Computed values

PET-MAD-S 1.6 (machine-learned potential) gives Ga5AlAs6 (R3) (+1.2% biaxial strain in the (0001) plane) an E_strained − E_unstrained of 3.047 meV/atom and a half-trace of the in-plane stress tensor (compression negative) of 1.769 GPa.

DFT-PBE gives CdZn₄Te₅ (#119) (under biaxial strain of +1% in the (001) plane) an E_strained − E_unstrained of 0.912 meV/atom and a half-trace of the in-plane stress tensor (compression negative) of 0.537 GPa.

PET-OMat-S (machine-learned potential) gives TaNbC2 (P-6m2) (+3% uniaxial strain along [11-20]) an E_strained − E_unstrained of 1.886 meV/atom and a uniaxial stress σ (positive in tension) of 1.939 GPa.

MACE-MPA-0 (machine-learned potential) predicts that Mn₂FeCo (#123) (uniaxially strained by +2% along [001]) has an E_strained − E_unstrained of 1.754 meV/atom and a uniaxial stress σ (positive in tension) of 2.269 GPa.